Y$_2$VO$_5$ (C2/c); HSE06; computed E$_{LUMO}$ − E$_{HOMO}$ 2.800 eV; maximum local spin moment 0.922 Bohr magnetons
copper zinc tin selenide (Cu$_2$ZnSnSe$_4$) (I$\bar{4}$2m), germanium-on-selenium substitution, dopant: Ge, 6.25%; optPBE-vdW; computed E$_{LUMO}$ − E$_{HOMO}$ 0.000 eV
Ag$_2$PdO$_2$ (Immm), nitrogen-on-oxygen substitution, dopant: N, 7.14%; PBEsol; computed E$_{LUMO}$ − E$_{HOMO}$ 0.000 eV
CaCoC$_2$O$_6$ (R$\bar{3}$), sulfur-on-oxygen substitution, 1/24 substitution; PBEsol; computed E$_{LUMO}$ − E$_{HOMO}$ 0.154 eV
SnGe$_2$Si$_4$ (R3m), neutral silicon monovacancy (site 2 of 8), simulation box of 42 atoms; PBEsol (remark: doubtful: it relaxed to a cell whose proportions differ from the given one's by over 8%); computed E$_{LUMO}$ − E$_{HOMO}$ 0.000 eV
orthorhombic lanthanum gallium oxide, strontium-on-lanthanum substitution, 1/8 substitution; HSE06 (remark: doubtful: the run may have ended in a false, metastable or unconverged electronic or spin state); computed E$_{LUMO}$ − E$_{HOMO}$ 0.000 eV; maximum local spin moment 0.082 Bohr magnetons
hexagonal Gd2O3 (P-3m1), Er substituting for Gd, 1 in 12; HSE06; computed E$_{LUMO}$ − E$_{HOMO}$ 5.345 eV; net spin magnetisation per cell 80 Bohr magnetons; maximum local spin moment 6.844 Bohr magnetons
chalcopyrite zinc silicon diphosphide (I$\bar{4}$2d), nickel-on-zinc substitution, 1/8 substitution; HSE06; computed E$_{LUMO}$ − E$_{HOMO}$ 0.000 eV; net spin magnetisation per cell 2 Bohr magnetons; maximum local spin moment 1.113 Bohr magnetons
tungsten(IV) chloride (WCl$_4$) (C2/m); PBE0-1/3; computed E$_{LUMO}$ − E$_{HOMO}$ 2.431 eV
1T-stannic selenide (P$\bar{3}$m1); rVV10; computed E$_{LUMO}$ − E$_{HOMO}$ 0.188 eV
double perovskite Sr$_2$CoNbO$_6$ (Fm$\bar{3}$m), neutral cobalt-on-niobium antisite, simulation box of 40 atoms; r2SCAN; computed E$_{LUMO}$ − E$_{HOMO}$ 0.000 eV
LaAg$_3$Sb$_2$ (P$\bar{3}$m1), neutral lanthanum-on-silver antisite (6-fold site), simulation box of 36 atoms; r2SCAN (remark: doubtful: the moment doesn't fit the electron count, so bands are partly filled on this k-mesh); computed E$_{LUMO}$ − E$_{HOMO}$ 0.000 eV